First-principles data

1. HF-induced splitting of ScF<sub>2</sub>(H<sub>2</sub>O)-NHSc(OH)<sub>2</sub>(H<sub>2</sub>O) (ScN model cluster) at its Sc–N bond under aqueous conditions, 3 additional explicit waters, etchant concentration 1 mol/L, via initial coordination of the entering group to the metal: ωB97M-V/SMD//B3LYP-D4 (remark: this method missed its lab check; includes the metal's uptake of water; the metal may hold too few waters; forms with a further bridge, which can be much lower, were left out) electronic energy ΔE of the prereaction complex referenced to the free reactants -183.0 kJ mol⁻¹, electronic energy of the Sc–F bond-forming first transition state with respect to the separated reactants -161.9 kJ mol⁻¹, ΔE<sub>elec</sub> (separated reactants → INT, bond intact, new metal-bound group other than H2O) -201.0 kJ mol⁻¹, relative electronic energy of transition state 2 (Sc-N scission and H transfer, separated reactants as zero) -150.0 kJ mol⁻¹, relative electronic energy of the product complex (separated reactants set to zero) -256.7 kJ mol⁻¹
2. bare p(2×2) reconstruction of Ge(100), dimers buckled, reaction SiH2(NEt2)2 → SiH2(NEt2)* + NEt2* (dissociative adsorption), 1.28 nm² supercell: HSE06-D3(BJ)//r²SCAN+rVV10 (remark: not checked against measurements) adsorption energy before reaction (negative if bound) -1.57 eV, overall reaction energy, from the separated reactants to the product -1.44 eV, energy change from the separated reactants to the product, at the best site located -1.72 eV
3. clean monoclinic HfO<sub>2</sub>(001) surface, C atom (bonded to 3 H and C; 1.9 Å above the adsorbate-free surface's top heavy atom) of intact adsorbed AlEt3, at a coverage of 0.95/nm²: r²SCAN+rVV10 (remark: the surface is metastable, as it has a lower form; at best metastable, as a reacted form is lower) shortest C–H bond length 1.09 Å, maximum C–H bond length 1.12 Å, C–C bond length 1.53 Å
4. interstitial H in non-crystalline Ga-Zn oxide of metal ratio Ga:Zn = 1:2, 156-atom supercell, sample 1: HSE06 (relaxed in HSE06) + transition-state theory with r²SCAN prefactors (remark: a learned potential made the glass; the activation energy is too high, to judge by measurements) log10 D<sub>0</sub> (cm²/s), q = +1, 100–400 °C -1.7
5. a single Pt adatom at a B step (with a triangular microfacet) of Ir(111): transition-state theory on PBEsol with r²SCAN+rVV10's prefactor (remark: the same calculation in r2SCAN+rVV10 missed its lab check on barriers) on-terrace surface-diffusion hopping rate per path at 25 °C 1.4e+07 s⁻¹, on-terrace surface-diffusion hopping rate per path at 100 °C 1.4e+08 s⁻¹, on-terrace surface-diffusion hopping rate per path at 250 °C 2.1e+09 s⁻¹, on-terrace surface-diffusion hopping rate per path at 400 °C 9.3e+09 s⁻¹
6. nickel monoaluminide [Pm-3m, No. 221], antimony-for-nickel substitution, chemical potentials bounded by the elemental phases or spontaneous vacancy formation, competing compounds not considered: r2SCAN (remark: not checked against measurements; may not be converged with the cell's size) solution energy of Sb under Ni-rich conditions, relative to bulk Sb 4.28 eV, solution energy of Sb under Al-rich conditions, relative to bulk Sb 3.22 eV
7. hydroxylated monoclinic ZrO<sub>2</sub>(-111) surface (4.5 bridging OH/nm²), C atom (bonded to H, C and N; 1.6 Å above the adsorbate-free surface's top heavy atom) of intact adsorbed imidazole, at a coverage of 0.75/nm²: PBEsol ΔSCF on r²SCAN+rVV10 geometries (remark: not checked against measurements) core-level C 1s binding-energy shift (relative to C bonded to H, C and N in gaseous imidazole, 1.37 and 1.37 Å from its heavy neighbours) -0.31 eV
8. AlCl3 adsorbed on Al-terminated RuAl(100) precovered with 2.5 ethylcyclopentadienyl (EtCp) per nm², supercell area of 1.61 nm²: RPBE//rev-vdW-DF2 (remark: the same calculation in rev-vdW-DF2 missed its lab check on clean surfaces; the search may have missed a lower arrangement of the layer) adsorbate binding energy (negative = attractive) 0.14 eV
9. a-InGaZnO (In:Ga:Zn = 5:1:3), In atom (with a share of the trapped electrons; neighbours O at 2.16, 2.17 and 2.57 Å; H at 1.74 Å; nearest metal In at 2.76 Å; 1.53 Å from the defect) at an O vacancy with one H 2.4 Å away (charge -1; as H on metal; the missing O was bonded to 2 In, 1 Ga and 1 Zn; the metals nearest to the vacant site are In at 1.5 Å, In at 1.8 Å, Zn at 2.6 Å, Ga at 2.9 Å and Zn at 3.7 Å): LAK on r²SCAN geometries (remark: such values missed their lab check, which had only other elements; a learned potential made the glass; it may ionize in a larger cell; metals trap two of the electrons, and in HSE06 such forms are almost never as stable as charge +1) quadrupole coupling constant C_Q of ¹¹⁵In -387 MHz, quadrupolar asymmetry parameter η<sub>Q</sub> 0.62
10. low-density amorphous InGaZnO<sub>4</sub> (5.24 g/cm³), O atom (bonded to 1 In, 1 Ga and 1 Zn; 2.80 Å from the defect) at an O vacancy holding one H (charge -1; as H on metal; the missing O was bonded to 1 In, 1 Ga and 1 Zn; nearest metals Ga at 1.5 Å, Zn at 1.7 Å, In at 2.3 Å, Zn at 3.0 Å and Zn at 3.3 Å): r2SCAN (remark: not checked against measurements; a learned potential made the glass; it may ionize in a larger cell; metals trap two of the electrons, and in HSE06 such forms are almost never as stable as charge +1; without the cell's charged background, about 0.2 eV higher per unit of positive charge; with the core hole its sign may differ) O 1s binding energy shift without final-state effects, relative to the O average in the defect-free film -0.73 eV, ΔE<sub>B</sub>(O 1s, initial state) with respect to the same site in the defect-free cell -0.03 eV
11. bare (100)-oriented MgO surface, one impact of a neutral 35 eV Ar atom, perpendicular impact 0.1 Å from the topmost atom (O), trajectory 0.09 Å from O at the top and 0.10 Å from Mg at −2.1 Å relative to the top, substrate T = 0 K, depth referenced to the highest host atom, negative values above it: r²SCAN molecular dynamics (remark: one trajectory, not a mean) distance from the projectile to the nearest atom at 1 fs 3.52 Å, distance from the projectile to the nearest atom at 6 fs 2.87 Å, distance from the projectile to the nearest atom at 11 fs 2.23 Å, distance from the projectile to the nearest atom at 16.3 fs 1.68 Å, distance from the projectile to the nearest atom at 19.9 fs 1.51 Å, distance from the projectile to the nearest atom at 23.9 fs 1.61 Å
12. amorphous In-Ga-Zn oxide (In:Ga:Zn = 2:1:2), O atom (neighbours Ga at 1.84 Å (which has 4 O), Zn at 1.87 Å (3 O), Zn at 1.91 Å (4 O); 3.33 Å from the defect) at an O vacancy (charge 0; the missing O was bonded to 2 In and 1 Zn; nearest metals In at 1.9 Å, Zn at 2.3 Å, Zn at 2.6 Å, In at 2.7 Å and Zn at 3.2 Å), 1 eV broadening, energy scale calibrated to ZnO's measured peak: r²SCAN with half a core hole (remark: not checked against measurements; a learned potential made the glass; it may ionize in a larger cell) O K-edge XANES peak height (absolute cross section, peak 1 of 6) 0.78 Mb, σ<sub>abs</sub> at O K-edge peak 2 of 6 0.89 Mb, O K-edge absorption cross section at the 3rd of 6 peaks 1.04 Mb, O K-edge absorption cross section at the 4th of 6 peaks 0.80 Mb, O K-edge absorption cross section at the 5th of 6 peaks 0.57 Mb, O K-edge absorption cross section at the 6th of 6 peaks 0.45 Mb